Computed values

crystal, case, method, remark, result
reaction chain-C6* → 2 CCC* on Al/Rh-terminated RhAl(110), chain-C6: a chain of bare carbon atoms, RPBE//rev-vdW-DF2, a much lower path may exist, activation barrier relative to the adsorbed reactant 2.40 eV
SiI2OC(CH3)(CHC(CH3)(O))(a) fragmentation to acac(a) + SiI2(a) on (110)-oriented CsCl-type RuSi with Ru and Si in the terminating layer, acac: acetylacetonate, RPBE//rev-vdW-DF2, -, activation barrier relative to the adsorbed reactant 1.20 eV
CCHCHCHCHC* dissociation into CHCHCHC* and CHC* on Mo(110), -, r2SCAN+rVV10//rev-vdW-DF2, the same calculation in rev-vdW-DF2 missed its lab check, activation barrier relative to the adsorbed reactant 0.49 eV
reaction Al(C2H5)3* → Al(C2H5)2* + C2H5* on Al-terminated θ-CuAl2(001) precovered with 2.2 dmap per nm², "1.83 nm² cell, dmap: 1-dimethylamino-2-propoxide", optB88-vdW//rev-vdW-DF2, "the same calculation in rev-vdW-DF2 missed its lab check on clean surfaces' barriers; the surface itself rearranges; it may split as it lands; the layer rearranges into a higher form than its reference, and a lower one may exist", activation barrier relative to the adsorbed reactant 0.91 eV
the reaction H2* → 2 H* on Ru(0001) precovered with 1.3 (EtCp) per nm², 1.59 nm² cell, RPBE//rev-vdW-DF2, an adsorbed state may be short-lived, activation barrier relative to the adsorbed reactant 0.20 eV
*SiI2OCH(CH3)2 → *SiIOCH(CH3)2 + *I on C54-TiSi2(111) (Si-terminated), -, optB88-vdW//rev-vdW-DF2, the same calculation in rev-vdW-DF2 missed its lab check, activation barrier relative to the adsorbed reactant 0.14 eV
CH3NCCH2(ads) → CH2CNCH2(ads) + H(ads) on Si-terminated NiSi2(111), -, RPBE//rev-vdW-DF2, -, activation barrier relative to the adsorbed reactant 1.26 eV; E_TS relative to the gas-phase reactant 0.16 eV
SiF3CH3(ads) → SiF2CH3(ads) + F(ads) on Si-terminated NbSi2(10-12), -, RPBE//rev-vdW-DF2, -, activation barrier relative to the adsorbed reactant 1.09 eV; E_TS relative to the gas-phase reactant 1.18 eV